Computed values

## Al(C₂H₅)₃* → Al(C₂H₅)₂* + C₂H₅* step on Al-terminated Al₃Ta(110) already holding 7.2 CH₃* per nm², 1.4 nm² surface supercell
r2SCAN+rVV10//rev-vdW-DF2 results
remark: the same calculation in rev-vdW-DF2 missed its lab check on clean surfaces' barriers; the layer has a lower arrangement that the search missed; only an estimate, as no saddle converged; it binds differently on the clean surface; the clean surface's value is doubtful
coverage-induced shift of the transition-state energy from its clean-surface value, both relative to the gas phase: 2.34 eV

## β-PbF₂ (111) surface, reaction Pb(PMe3)* + 2 F* → Pb vacancy + PbF2(PMe3)(g) at a top Pb atom (originally bonded to 7 F), surface unit cell of 1.35 nm²
HSE06-D3(BJ)//r2SCAN+rVV10 results
remark: not checked against measurements; the vacancy's form may be peculiar to r2SCAN+rVV10
ΔE_des of the etch product: 3.04 eV

## added sulfur atom in amorphous Ta₂N, one model cell, minimum-energy site, neighbouring Ta atoms at 2.51, 2.52, 2.52, 2.56 and 2.61 Å, no ZPE
r²SCAN results
remark: not checked against measurements; a most stable site has a host atom moved to another place, and a lower one may have been missed; a learned potential made the glass
solution energy per atom at the energetically most favourable site, relative to spin-triplet S₂(g): -3.37 eV

## h-BN (P63/mmc), B on N's site next to N on B's site, at the measured lattice, charge +1, spin 1/2, about Cs symmetry, nucleus: N with 1 N at 1.34 Å and 2 B at 1.38 to 1.55 Å, part of the defect, 1.34 Å from the atom with the most spin
PBEsol on HSE06 geometries results
¹⁴N isotropic hyperfine coupling constant: 4.20 MHz
dipolar hyperfine coupling T of ¹⁴N (A∥ = A_iso + 2T): 12.8 MHz
¹⁴N nuclear quadrupole coupling constant: -3.46 MHz
Voronoi atomic spin population ρ: 0.236 electrons

## SiHCl2 adsorbed on Ru/Si-terminated CsCl-type RuSi(110) precovered with 3.1 PF3 per nm², 0.97 nm² surface supercell
r2SCAN+rVV10//rev-vdW-DF2 results
remark: the same calculation in rev-vdW-DF2 missed its lab check on clean surfaces
formation energy E_f with respect to gaseous HCl, SiH₄ and H₂: -2.96 eV
shift in adsorption energy vs. the clean surface (positive if weaker): 0.32 eV

## individual silver atom adsorbed on the (110) surface of copper under an equibiaxial compressive strain of 3%
transition-state theory on r2SCAN+rVV10 results
remark: not checked against measurements
hop frequency per pathway in the easiest direction at 25 °C: 3.2e+07 s⁻¹
hop frequency per pathway in the easiest direction at 100 °C: 2.9e+08 s⁻¹
hop frequency per pathway in the easiest direction at 250 °C: 3.5e+09 s⁻¹
hop frequency per pathway in the easiest direction at 400 °C: 1.4e+10 s⁻¹

## 3C-silicon carbide (#216), B substituting for C adjacent to Al substituting for Si (BC–AlSi), lowest-energy structure taken separately for each charge
HSE results
remark: the pair may not be bound; not checked against measurements
ε(-1/-2) − E_VBM at ΔV/V = -1.5% (hydrostatic): 2.063 eV
ε(-1/-2) − E_VBM at ΔV/V = +1.5% (hydrostatic): 2.032 eV
charge transition level ε(-1/-2) relative to the VBM at -2% biaxial strain in the (001) plane, most favorable defect orientation: 2.009 eV
charge transition level ε(-1/-2) relative to the VBM at +2% biaxial strain in the (001) plane, most favorable defect orientation: 1.881 eV
(-1/-2) charge transition level above the VBM at -1% strain under uniaxial stress along [110], most favorable defect orientation: 2.016 eV
(-1/-2) charge transition level above the VBM at +1% strain under uniaxial stress along [110], most favorable defect orientation: 2.023 eV

## elementary step Mo(N(CH₃)₂)4(ads) → Mo(N(CH₃)₂)3(ads) + N(CH₃)₂(ads) on an Mo(110) surface precovered by 11.4 Si per nm², 1.75 nm² surface supercell
r2SCAN+rVV10//rev-vdW-DF2 results
remark: the same calculation in rev-vdW-DF2 missed its lab check on clean surfaces' barriers; the surface itself rearranges; DFT didn't follow the whole path; it binds differently on the clean surface
coverage-induced shift of the transition-state energy from its clean-surface value, both relative to the gas phase: 2.89 eV

## Sn_Ga near the a-Al₂O₃/a-InGaZnO₄ interface, layer: amorphous InGaZnO₄, distance from interface 2: 2.5 Å, bonded atoms: 4 O
r²SCAN results
remark: one site in one model; shallow levels aren't counted
stable defect charge from VBM to CBM of amorphous InGaZnO₄: 1 e

## gas-phase ligand transfer Pt(acac)2 + SiCl₄ -> Pt(acac)Cl + SiCl₃OC(CH₃)(CHC(CH₃)(O)), acac: acetylacetonate
transition-state theory with Eckart tunneling on ωB97M-V//ωB97X-D3(BJ) results
remark: not checked against measurements
log₁₀ of the second-order rate constant (cm³ molecule⁻¹ s⁻¹) in the infinite-pressure limit at 100 °C: -31.4
log₁₀ of the second-order rate constant (cm³ molecule⁻¹ s⁻¹) in the infinite-pressure limit at 200 °C: -28.0
log₁₀ of the second-order rate constant (cm³ molecule⁻¹ s⁻¹) in the infinite-pressure limit at 300 °C: -25.8
log₁₀ of the second-order rate constant (cm³ molecule⁻¹ s⁻¹) in the infinite-pressure limit at 400 °C: -24.2

## TiO2 (P42/mnm), rutile-type structure, in tension along [001], other stresses relaxed
HSE06 on r2SCAN geometries results
remark: past the first instability in r2SCAN; on a coarse k-mesh that may miss the band edges
Eg at the highest stress reached with r2SCAN: 2.79 eV

## the product complex of the gas-phase silylation Ti(CH3CH(CH3)O)4 + Si2H6 → Ti(CH3CH(CH3)O)3(SiH3) + SiH3OCH(CH3)2, singlet
PBE0-D3(BJ)//ωB97X-D3(BJ) results
remark: not checked against measurements
298 K enthalpy referenced to the isolated reactants: 17.1 kJ mol⁻¹